{"compound": "Ac2Cu2O5", "space_group": "C2/m", "method": "hybrid DFT (HSE06)", "calculated band gap [eV]": 0.00}
{"compound": "ordered Si₀.₅Sn₀.₅ (001) surface", "space_group": "I2₁3, No. 199", "system": "3.6 Å film, hydrogen-capped", "method": "HSEsol", "calculated smallest direct gap [eV]": 2.659}
{"compound": "ZrTiAs2", "space_group": "R3m", "method": "PET-OMat-S (machine-learned potential)", "bulk modulus [GPa]": 117}
{"compound": "Y₃RuGa₃Ge₂", "space_group": "P-62m, No. 189", "method": "WC", "remark": "doubtful: it includes the strain energy of another functional's geometry", "formation energy [eV per atom]": -0.80}
{"compound": "NiCu₃Al₃", "space_group": "R3m, No. 160", "method": "DFT (r2SCAN)", "volume [Å³ per atom]": 12.7}
{"compound": "Pt₃Sn (0001) surface", "space_group": "P6₃/mmc, No. 194", "system": "6.9 Å film", "method": "r2SCAN+D3(BJ)+SOC", "density of states within about 0.2 eV of the Fermi level [states/eV per atom]": 0.810}
{"compound": "Ag11AuAlSn3", "space_group": "P4/mmm", "method": "DFT (r2SCAN)", "remark": "doubtful", "density of states within about 0.4 eV of the Fermi level [states/eV per atom]": 0.265}
{"compound": "Mg₃In₂Ga", "space_group": "Cmmm, No. 65", "method": "DFT (LDA)", "remark": "doubtful: it includes the strain energy of another functional's geometry", "formation energy [eV per atom]": -0.09}